Calculated properties

ordered CsUO$_3$Br$_{0.5}$Cl$_{0.5}$ (space group #6) | HSE06 (remark: doubtful: it includes the strain energy of another functional's geometry) | mixing energy relative to CsUO$_3$Cl and CsUO$_3$Br in the P21/m structure 0.706 meV per atom